Calculated properties

| Compound | System | Theory | Remark | Result |
|---|---|---|---|---|
| HfO2 | recoiling Hf atom, monoclinic baddeleyite structure, axes a < b < c, β = 99°, bonded to 7 O, 192-atom cell at 0 K, kicked about 3° off [100], 33° from pointing at a bonded neighbour, on a line that passes 1.1 Å from the O atom 1.7 Å ahead, one trajectory after a recoil of 14.3 eV | PBEsol on r²SCAN geometries | not checked against measurements | stored energy of the relaxed damage 2.77 eV |
| Si3N4 | recoiling N atom, β-Si3N4 structure, off the threefold axes, bonded to 3 Si, 182-atom cell at 0 K, kicked about 3° off [10-10], 74° from pointing at a bonded neighbour, on a line that passes 0.2 Å from the N atom 4.2 Å ahead | r²SCAN molecular dynamics | not checked against measurements | stored defect energy after relaxation (20.6 eV PKA) 10.32 eV |